DFT results

optPBE-vdW gives hexagonal KLiTe in P-6m2 (remark: doubtful) a direction-averaged hole mass mh (harmonic mean) of 0.778 m_e. DFT (r2SCAN) gives trigonal Pb5HgSe3Te3 in P3m1 a direction-averaged hole mass mh (harmonic mean) of 0.309 m_e. DFT (PBEsol) predicts that tetragonal Y2SiMoO8 in I-4 (remark: doubtful) has a direction-averaged hole mass mh (harmonic mean) of 3.796 m_e. MVS gives Sn2SiN4 in P21/m a direction-averaged hole mass mh (harmonic mean) of 1.559 m_e. M11-L predicts that trigonal HgZn3S2Se2 in P3m1 has a direction-averaged hole mass mh (harmonic mean) of 0.412 m_e. DFT (PBEsol) gives monoclinic AlScO3 in P21/m (remark: doubtful: two programs disagree under PBEsol) a direction-averaged hole mass mh (harmonic mean) of 1.780 m_e. r²SCAN+rVV10 gives monoclinic Ge2F2IBr in Cc (remark: doubtful) a direction-averaged hole mass mh (harmonic mean) of 1.411 m_e. hybrid DFT (HSE06) gives trigonal KCdYF6 in P312 (remark: doubtful) a direction-averaged hole mass mh (harmonic mean) of 8.940 m_e.